DFT results

Task: estimate the PBE0 result for δ-strontium metasilicate.
Answer: magnetic moment per atom 0.00 Bohr magnetons per atom

Q: What does r2SCAN give for tetragonal Zr$_3$Ag$_4$ [No. 139]?
A: The cell volume per atom is 19.5 Å^3/atom.

Task: estimate the r2SCAN result for monoclinic Zr$_2$NiCu [No. 11].
Answer: modulus of rigidity 47 GPa and elastic modulus (E) 127 GPa

Task: estimate the r2SCAN result for the (2$\bar{1}$$\bar{1}$2) surface of trigonal Mn$_2$ScO$_6$ [No. 162].
Answer: γ$_{surf}$ 1.11 J/m^2